Simulation summary

| Compound | System | Functional | Remark | (+1/-1) defect level below the bottom of the conduction band [eV] | E_CBM − ε(+1/-1), with any energy-lowering hop made in each charge state [eV] |
|---|---|---|---|---|---|
| O-site H (H_O) in an amorphous InGaZnO4 model cooled at 270 K/ps | mean over 3 sites with 2 In + 2 Zn around the site | hybrid DFT (HSE06) | a learned potential made the glass; not checked against measurements; the RPA puts such levels lower in energy; leaves out sites that trap nothing; some of its traps are shallow in r2SCAN, and may ionise in a larger cell | -0.63 | -0.69 |